First-principles data

compound; symmetry; system; theory; remark; result; experiment
orthorhombic NiSi (nickel monosilicide); Pmmn, no. 59; (010) facet, 11.4 Å slab; r2SCAN meta-GGA; -; "avg. NN distance r_NN 2.303 Å; slab thickness d between the centres of the outermost atoms 9.728 Å; minimum interatomic distance 2.256 Å"; -
lanarkite (Pb2SO5); -; -; PBE0@PBE; -; calculated bandgap 5.2 eV; -
FeNiB2; Amm2; (010) surface, 8.6 Å film; DFT (PBEsol); -; total magnetic moment per atom 0.3 μB/atom; -
2H-WS2; P63/mmc; sheet, 2 layers; LDA (VWN); -; calculated lowest direct band-gap energy E_dir 1.830 eV; bulk WS2 (P63/mmc): smallest direct gap = 1.98 eV (300 K, A exciton transition energy, exciton binding not added)
cubic Sn3Ce; Pm-3m, no. 221; -; DFT (PBE); doubtful; average band velocity magnitude at E_F 2.733 10⁵ m/s; -
CdMg3SeTe3; Pmm2; -; DFT (PBEsol); -; calculated bandgap 1.6 eV; -
low cristobalite (silicon(IV) oxide); -; (001) facet, 5.3 Å slab; HSE06@PBE; -; VBM depth below vacuum 9.3 eV; SiO2 (amorphous): ionisation energy = 9.4 eV
cuprite (red copper oxide); -; (111) facet, 7.5 Å slab; rigid-ion Morse (force field); -; surface energy per unit area 0.7 J m⁻²; -